Computed values

Within r2SCAN meta-GGA, SrBiO2F (P2_1/m, #11) is found to have a stiffness matrix element C46 of -9.1 GPa.

Within r2SCAN meta-GGA, zinc selenide (R3m, #160) is found to have a stiffness matrix element C11 of 108 GPa, a stiffness matrix element C12 of 48.7 GPa, a stiffness matrix element C13 of 37.3 GPa, a stiffness matrix element C33 of 122 GPa, a stiffness matrix element C44 of 25.7 GPa and a stiffness matrix element C14 of -3.5 GPa.

Within r2SCAN meta-GGA, CoRh3As4 (Pm, #6) is found to have a stiffness matrix element C46 of -2.5 GPa.

K4Li2TiGe4O13 (P4nc, #104) was studied in r2SCAN meta-GGA, where its stiffness matrix element C11 equals 102 GPa, its stiffness matrix element C12 equals 25.4 GPa, its stiffness matrix element C13 equals 29.1 GPa, its stiffness matrix element C33 equals 85.0 GPa, its stiffness matrix element C44 equals 30.4 GPa and its stiffness matrix element C66 equals 27.8 GPa.